[r²SCAN] InGaZnO4 (amorphous, quench rate = 270 K/ps), Ga atom (bonded to 4 O; 3.47 Å from the defect) at an O vacancy holding two H (charge +2; as one H on metal and a hydroxyl; the missing O was bonded to 2 In and 2 Zn; nearest metals Zn at 1.7 Å, Zn at 1.9 Å, In at 2.9 Å, In at 3.4 Å and Ga at 3.5 Å) (remark: such values missed their lab check; a learned potential made the glass; includes a lasting rearrangement of the glass): ⁷¹Ga C_Q = -7.5 MHz, EFG tensor asymmetry = 0.60